Crystal; System; Method; Remark; Result
H_i near the Si3N4/Al0.25Ga0.75N interface, both polar faces of Al0.25Ga0.75N; 2.0 Å into the amorphous Si3N4 from interface 2, the N face, (000-1), of Al0.25Ga0.75N against Si3N4, bonded to 1 N at charge +1, bonded to 1 N at charge -1; TASK; "one site in one model; a metastable level in HSE06; the defect moves or rebonds away from this site; the H stays a proton, with its electrons on the stack's own atoms; the same calculation in HSE06 missed its lab check"; energy of the +1/0 transition level relative to the valence-band edge of Al0.25Ga0.75N 3.45 eV
interstitial H in the near-interface region of the Al2O3/Al0.25Ga0.75N(0001) system; in a-Al2O3, 4.8 Å from interface 1 with the Ga face (0001) of Al0.25Ga0.75N, relaxed with 1 O bond(s) at charge +1 and 1 Al bond(s) at charge -1; DFT (r2SCAN); "one site in one model; a metastable level in HSE06; the H stays a proton, with its electrons on the stack's own atoms; the same calculation in HSE06 missed its lab check"; energy of the 0/-1 transition level relative to the valence-band edge of Al0.25Ga0.75N 1.24 eV
N vacancy near the interface of a SiO2 layer on the polar faces of Al0.25Ga0.75N; 5.9 Å into the Al0.25Ga0.75N from interface 2 (N-face (000-1) Al0.25Ga0.75N against SiO2), site bonded to 2 Al + 2 Ga; DFT (r2SCAN); "one site in one model; one charge is only metastable; the same calculation in HSE06 missed its lab check"; energy of the 0/-1 transition level relative to the valence-band edge of Al0.25Ga0.75N 2.92 eV